First-principles data

TaCoNiAl5 (Pmm2) / DFT-LDA (remark: doubtful: it includes the strain energy of another functional's geometry) / enthalpy of formation -0.36 eV/atom
LiCrTe<sub>2</sub> (R-3m, rhombohedral) / DFT (PBEsol) / enthalpy of formation -0.29 eV/atom
Hf<sub>3</sub>As<sub>4</sub> (C2/m, monoclinic) / DFT (r2SCAN) / enthalpy of formation -1.00 eV/atom
Pb<sub>4</sub>GeSi<sub>7</sub> (P3m1, trigonal) / DFT (r2SCAN) / enthalpy of formation 0.34 eV/atom
WTiS<sub>4</sub> (P-6m2, hexagonal) / DFT-LDA / enthalpy of formation -1.17 eV/atom
Cs<sub>3</sub>H<sub>2</sub>F (Cmmm, orthorhombic) / DFT-LDA (remark: doubtful: it includes the strain energy of another functional's geometry) / enthalpy of formation -1.11 eV/atom
Ca<sub>2</sub>Ag<sub>2</sub>MnNi<sub>7</sub> (Pm, monoclinic) / MACE-MPA-0 (machine-learned potential) / enthalpy of formation -0.06 eV/atom
CsPbI<sub>2</sub>Br (Pmmm, orthorhombic) / optB88-vdW / enthalpy of formation -1.45 eV/atom
GeWSSe3 (Pm) / hybrid DFT (HSE06) (remark: doubtful: it includes the strain energy of another functional's geometry) / enthalpy of formation -0.26 eV/atom
CeSF (P63/mmc) / SevenNet-l3i5 (machine-learned potential) / enthalpy of formation -2.91 eV/atom
In2AsSb (P4/nmm), started as P4/nmm / SevenNet-0 (machine-learned potential) / enthalpy of formation -0.01 eV/atom
Ba<sub>2</sub>Cu<sub>2</sub>AsSbF<sub>2</sub> (P4mm, tetragonal) / DFT (PBEsol) / enthalpy of formation -1.75 eV/atom
Zn4SSe3 (Pc) / DFT-LDA (remark: doubtful: it includes the strain energy of another functional's geometry) / enthalpy of formation -0.70 eV/atom
RuPdSi<sub>4</sub> (R-3m, rhombohedral) / optB88-vdW (remark: doubtful: it includes the strain energy of another functional's geometry) / enthalpy of formation -0.16 eV/atom
AgTlRuF6 (F-43m) / SevenNet-l3i5 (machine-learned potential) / enthalpy of formation -1.61 eV/atom
C<sub>12</sub>H<sub>24</sub>P<sub>2</sub>Te<sub>2</sub> (P-1, triclinic) / rVV10 / enthalpy of formation -0.09 eV/atom
ZrTa<sub>2</sub>SiC<sub>4</sub> (R3m, rhombohedral) / DFT (PBEsol) / enthalpy of formation -0.38 eV/atom
LiGaCl<sub>3</sub>Br (P1, triclinic) / PBEsol+D3(BJ) (remark: doubtful: it includes the strain energy of another functional's geometry) / enthalpy of formation -1.43 eV/atom
ScPb<sub>2</sub>TaO<sub>6</sub> (P4/mmm, tetragonal) / DFT (PBEsol) / enthalpy of formation -2.41 eV/atom
TiTaCo<sub>6</sub> (Fm-3m, cubic) / DFT-LDA / enthalpy of formation -0.35 eV/atom
PbCaZnS<sub>3</sub> (Cmcm, orthorhombic) / PET-MAD-S 1.6 (machine-learned potential) / enthalpy of formation -1.30 eV/atom
Pb4Cu4TeSSe4 (P-1) / DFT (PBEsol) / enthalpy of formation -0.26 eV/atom
Pb<sub>2</sub>Zn<sub>2</sub>STe<sub>3</sub> (R3m, rhombohedral) / rSCAN (remark: doubtful: it includes the strain energy of another functional's geometry) / enthalpy of formation -0.39 eV/atom
Fe<sub>3</sub>Co<sub>3</sub>Cu<sub>4</sub> (P3m1, trigonal) / MACE-MPA-0 (machine-learned potential) / enthalpy of formation 0.09 eV/atom